Computed values

With MS2, we obtain for Al2 As1 Sb1 in P-4m2, no. 115 (remark: doubtful: it includes the strain energy of another functional's geometry) an energy relative to the composition-weighted average of AlAs and AlSb in their F-43m forms of 36.56 meV/atom.